Calculated properties

r2SCAN+rVV10 predicts that the etch step (*Si)SiH3 + *Si-H → *Si-*Si + SiH4(g) (SiH4 leaving, with a neighbour's H; once the site has reacted with 2 H2) on H-terminated Si(110) (one H per surface Si atom) (1.25 nm² cell) (remark: the saddle covers only part of the step) has a Δμ_z per cell (TS − initial surface, z pointing out of the surface) of 0.42 e Å and a Hirshfeld charge at the saddle point on the H atom taking part in the reaction of -0.06 e.